Q: What does r2SCAN give for triclinic Al2Ca4MgO14Si3 [P1]?
A: The volume is 12.6 Å³/atom.